DFT results

Ge3C (Imm2) was studied in PET-OMat-S (machine-learned potential), where its minimum optical phonon frequency ω_min at the Γ point (imaginary modes negative) equals 43.15 cm-1.
TiAl2 (Cmmm) (-1% biaxial strain in the (100) plane) was studied in AM05, where its D(E) averaged from about 0.2 eV below to about 0.2 eV above EF equals 0.451 states/eV per atom, its ΔE vs. the undeformed cell equals 2.353 meV/atom and its mean biaxial stress (tension positive) equals -2.422 GPa.